First-principles data

* Sc3InO (Pm-3m, no. 221), neutral indium monovacancy (V(In)), 35-atom cell, from the pure elements: DFT (r2SCAN) energy of formation 3.70 eV
* RhPt2Zn (I4/mmm, no. 139), neutral platinum-on-zinc antisite (Pt(Zn)), 32-atom cell, from the pure elements: DFT (r2SCAN) energy of formation 0.87 eV